| crystal | symmetry | theory | result |
|---|---|---|---|
| Sr3MgTcO6 | R-3c | r2SCAN | largest atomic moment 1.65 μB; magnetisation 0.00 T; lead of parallel spins over the best other order -30 meV per magnetic atom |
| Cu2TcO3 | C2/m | r2SCAN+U | volume 12 Å³ per atom |